First-principles data

| formula | case | method | remark | Hf 4f7/2 XPS binding energy referred to the vacuum level of the surface before adsorption and calibrated to a single measured peak [eV] |
|---|---|---|---|---|
| a-HfO₂ with OH coverage of 6.7 nm⁻² | surface Hf atom (bonded to 6 O, and to Cl of the adsorbate; 3.2 Å below the adsorbate-free surface's top heavy atom) beside intact adsorbed MoOCl4, areal coverage of 0.84 per square nanometer | r²SCAN ΔSCF on r²SCAN+rVV10 geometries | its lab check passed, but had no case like this; one small patch, and a learned potential made the glass; its calibration, in a metal, may not carry over; at best metastable, as a reacted form is lower; a bond of the surface opens; less sure for a transition metal in a compound | 21.11 |